DFT-LDA gives ClHIn [I4/mmm] (at 4 GPa) a lowest q = 0 optical phonon frequency ν_opt (minus sign if imaginary) of 40.31 cm⁻¹.
r2SCAN+D3(BJ)-ATM predicts that BeSe3TeZn3 [R3m] has a calculated minimum vertical band gap of 1.354 eV.